{"compound": "PbCuO2", "space_group": "P4/nmm", "system": "+1.6% biaxial strain in the (001) plane, other dimensions held", "method": "LDA", "density of states within about 0.2 eV of the Fermi energy [states/eV per atom]": 0.287, "E_strained − E_unstrained [meV per atom]": 6.751, "avg. in-plane stress (+ = tension) [GPa]": 4.394}
{"compound": "orthorhombic Ti3Co2NiSi3", "space_group": "Amm2", "system": "+3% uniaxial strain parallel to [100]", "method": "PBE", "density of states within about 0.2 eV of the Fermi energy [states/eV per atom]": 0.706}
{"compound": "tetragonal YPd2Si2", "space_group": "I4/mmm", "system": "lattice parameters set to YNi2Si2 values", "method": "vdW-DF2", "density of states within about 0.2 eV of the Fermi energy [states/eV per atom]": 0.403}
{"compound": "cubic PbCaFeBiO6", "space_group": "F-43m", "method": "PBE", "remark": "doubtful", "density of states within about 0.2 eV of the Fermi energy [states/eV per atom]": 0.265, "spin polarization P close to the Fermi level [%]": -80.19}
{"compound": "PbGe", "space_group": "P63mc", "method": "r²SCAN", "density of states within about 0.2 eV of the Fermi energy [states/eV per atom]": 0.098}
{"compound": "beta-tin Ge", "space_group": "I41/amd", "method": "PBE", "density of states within about 0.2 eV of the Fermi energy [states/eV per atom]": 0.389, "Fermi-surface average of vF [10⁵ m/s]": 13.51}
{"compound": "tetragonal SrCo2As2", "space_group": "I4/mmm", "method": "PBE", "density of states within about 0.2 eV of the Fermi energy [states/eV per atom]": 1.020}
{"compound": "SnSeTe", "system": "sheet", "method": "PBEsol", "density of states within about 0.2 eV of the Fermi energy [states/eV per atom]": 0.399}
{"compound": "TiTa2NbRu4", "space_group": "Cmmm", "system": "at 16 GPa", "method": "PBE", "density of states within about 0.2 eV of the Fermi energy [states/eV per atom]": 0.854}
{"compound": "trigonal NiAu2InSn", "space_group": "P3m1", "system": "at 4.5 GPa", "method": "PBE", "density of states within about 0.2 eV of the Fermi energy [states/eV per atom]": 0.397}
{"compound": "orthorhombic GaSn", "space_group": "Imm2", "system": "+1% equibiaxial strain in (001)", "method": "PBE", "density of states within about 0.2 eV of the Fermi energy [states/eV per atom]": 0.498, "E_strained − E_unstrained [meV per atom]": 0.994, "avg. in-plane stress (+ = tension) [GPa]": 0.637}
{"compound": "BeCdNF", "space_group": "P3m1", "system": "at 5 GPa", "method": "PBE", "density of states within about 0.2 eV of the Fermi energy [states/eV per atom]": 0.204, "Fermi-surface average of vF [10⁵ m/s]": 1.936}
{"compound": "orthorhombic AuCuSn2", "space_group": "Pmma", "system": "[100]–[001] shear strain: +4.5%", "method": "LDA", "density of states within about 0.2 eV of the Fermi energy [states/eV per atom]": 0.345, "E_strained − E_unstrained [meV per atom]": 5.401, "shear component of the stress tensor [GPa]": 1.888}
{"compound": "Ru5GeSi4", "space_group": "R-3m", "system": "+3.6% shear strain between [1-100] and [11-20]", "method": "PBE", "density of states within about 0.2 eV of the Fermi energy [states/eV per atom]": 0.146}
{"compound": "trigonal VReSTe3", "space_group": "P3m1", "method": "PBE+D3(BJ)", "density of states within about 0.2 eV of the Fermi energy [states/eV per atom]": 0.846}
{"compound": "TiMoS2Se2", "space_group": "P3m1", "method": "LDA", "remark": "doubtful", "density of states within about 0.2 eV of the Fermi energy [states/eV per atom]": 0.212}
{"compound": "monoclinic HfWMo2N4", "space_group": "P2/m", "system": "[010]–[100] shear strain: +3%", "method": "PBE", "density of states within about 0.2 eV of the Fermi energy [states/eV per atom]": 0.452, "E_strained − E_unstrained [meV per atom]": 4.274, "shear component of the stress tensor [GPa]": 4.274}
{"compound": "AlAg", "space_group": "C2/m", "system": "-1% biaxial strain in the (100) plane", "method": "PBEsol", "density of states within about 0.2 eV of the Fermi energy [states/eV per atom]": 0.359, "Fermi-surface average of vF [10⁵ m/s]": 9.373}
{"compound": "monoclinic TiW3", "space_group": "C2/m", "system": "+2% uniaxial strain parallel to [010]", "method": "SCAN", "density of states within about 0.2 eV of the Fermi energy [states/eV per atom]": 0.688}
{"compound": "trigonal PbGe2C", "space_group": "P3m1", "method": "r2SCAN+rVV10", "density of states within about 0.2 eV of the Fermi energy [states/eV per atom]": 0.398, "Fermi-surface average of vF [10⁵ m/s]": 6.269}
{"compound": "tetragonal SrMgVO4", "space_group": "I4mm", "system": "at 15 GPa", "method": "PBEsol", "density of states within about 0.2 eV of the Fermi energy [states/eV per atom]": 0.300, "spin polarization P close to the Fermi level [%]": 81.29, "highest spin moment of any atom [μB]": 0.702}
{"compound": "hexagonal Pt2Ge", "space_group": "P63/mmc", "system": "lattice parameters set to Co2Ge values", "method": "PBEsol", "density of states within about 0.2 eV of the Fermi energy [states/eV per atom]": 0.398}
{"compound": "hexagonal Fe2Si", "space_group": "P63/mmc", "system": "at 3 GPa", "method": "PBEsol", "density of states within about 0.2 eV of the Fermi energy [states/eV per atom]": 0.992, "spin polarization P close to the Fermi level [%]": -37.67, "highest spin moment of any atom [μB]": 2.013}
{"compound": "ScSbGe2Te2", "space_group": "P4mm", "method": "r²SCAN", "density of states within about 0.2 eV of the Fermi energy [states/eV per atom]": 0.450}
{"compound": "brucite-type H2CoO2", "system": "biaxially strained by +1.6% in the (0001) plane, cell otherwise fixed", "method": "r2SCAN+rVV10", "remark": "doubtful: the average over energy may be far from the value at the Fermi level itself, and can even change the other way", "density of states within about 0.2 eV of the Fermi energy [states/eV per atom]": 1.054}
{"compound": "TaWMoS6", "system": "sheet", "method": "r2SCAN+SOC", "density of states within about 0.2 eV of the Fermi energy [states/eV per atom]": 0.252}
{"compound": "orthorhombic AuIn", "space_group": "Cmmm", "method": "PW91", "density of states within about 0.2 eV of the Fermi energy [states/eV per atom]": 0.413, "Fermi-surface average of vF [10⁵ m/s]": 9.036}
{"compound": "trigonal CoNiPI", "space_group": "P3m1", "method": "PBE", "remark": "doubtful", "density of states within about 0.2 eV of the Fermi energy [states/eV per atom]": 0.664}
{"compound": "fcc Cu", "system": "at 7.5 GPa", "method": "PBE+D3(BJ)", "density of states within about 0.2 eV of the Fermi energy [states/eV per atom]": 0.287, "Fermi-surface average of vF [10⁵ m/s]": 11.16}
{"compound": "hexagonal NbMoN2", "space_group": "P-6m2", "method": "PBE", "density of states within about 0.2 eV of the Fermi energy [states/eV per atom]": 0.413}
{"compound": "Th3B2C3", "space_group": "P2/m", "system": "-1% uniaxial strain along [001]", "method": "PBEsol", "density of states within about 0.2 eV of the Fermi energy [states/eV per atom]": 0.375, "E_strained − E_unstrained [meV per atom]": 1.710, "applied uniaxial stress (σ > 0 for tension) [GPa]": -3.546}
{"compound": "hexagonal TaMoSe2Te2", "space_group": "P-6m2", "system": "+2.4% uniaxial strain parallel to [1-100]", "method": "rev-vdW-DF2", "density of states within about 0.2 eV of the Fermi energy [states/eV per atom]": 0.567, "E_strained − E_unstrained [meV per atom]": 4.996, "applied uniaxial stress (σ > 0 for tension) [GPa]": 2.850}